Simulation summary

CsMgScI6 [No. 149] | HSE06 hybrid DFT | computed band gap: 3.5 eV
LiCuMg2O4 [No. 15] | HSE06 hybrid DFT | computed band gap: 2.0 eV
Mg2NbRh5B2 [No. 127] | r2SCAN meta-GGA | computed band gap: 0.0 eV
AlP3O9 [Cc] | HSE06 hybrid DFT | computed band gap: 7.9 eV
GdMnFeGe2 [No. 119] | r2SCAN meta-GGA | computed band gap: 0.0 eV
LiCeIBr4 [No. 12] | r2SCAN+rVV10 | computed band gap: 0.9 eV
Cr2P5O16 [No. 13] | r2SCAN+U | computed band gap: 0.2 eV
SrMgIn6 [No. 38] | r2SCAN meta-GGA | computed band gap: 0.0 eV